DFT results

Compound	Symmetry	System	Functional	Remark	Result
MnC18N5H16O4	P-1	+4.5% uniaxial strain along [001], other dimensions held	mBEEF	doubtful	hole effective mass (harmonic mean over directions) 1.461 m_e
Hf2N2O	C2/m	biaxial ε∥ = -1%, (001) plane	r²SCAN	-	hole effective mass (harmonic mean over directions) 0.957 m_e; ΔE vs. the undeformed cell 3.482 meV/atom; avg. in-plane stress (+ = tension) -4.545 GPa